crystal  space group  theory  magnitude of the exchange splitting of the conduction band edge [eV]  CB to CB+1 separation ΔE at the CBM k-point [eV]  minimum VB1–VB2 splitting over states near the VBM [eV]  mh* along the lightest direction [m₀]  absolute VBM offset between spin channels [eV]  splitting between the top two valence bands at the VBM [eV]
Zn3Se2Cl2  P-4m2  a calculation of effective masses (r²SCAN on HSE06's structure, without spin-orbit coupling)  0.00  1.58  0.00  0.58  0.00  0.00